First-principles data

Compound & Symmetry & System & Method & Distance from F to its nearest atom (in the bulk, charge +1) [Å] & Löwdin charge of F (in the bulk, charge +1) [e] \\
\hline
SiC & No. 216 & F interstitial at the C-core 90° Shockley partial dislocation, Burgers vector 1/6⟨112⟩, line along ⟨110⟩, glide plane (111), core structure: glide set, with the double-period reconstruction, one defect per 12.3 Å of line & DFT (r2SCAN) & 1.52 & -0.26 \\